DFT results

AuBi (space group Fm-3m)
functional: r2SCAN+rVV10
⟨q_Bader⟩(Au): -0.61 e
⟨q_Bader⟩(Bi): 0.61 e

tetragonal Mn2Fe4GeSi (space group P-4m2, No. 115)
functional: r2SCAN
⟨q_Bader⟩(Mn): 0.35 e
⟨q_Bader⟩(Fe): 0.04 e
⟨q_Bader⟩(Ge): -0.48 e
⟨q_Bader⟩(Si): -0.38 e

monoclinic SrZnV2O7 (space group P2_1/c, No. 14)
functional: r2SCAN
⟨q_Bader⟩(Sr): 1.69 e
⟨q_Bader⟩(Zn): 1.43 e
⟨q_Bader⟩(V): 2.27 e
⟨q_Bader⟩(O): -1.09 e

SrLa3Pd8 (space group P3m1)
functional: r2SCAN
⟨q_Bader⟩(Sr): 1.28 e
⟨q_Bader⟩(La): 1.41 e
⟨q_Bader⟩(Pd): -0.69 e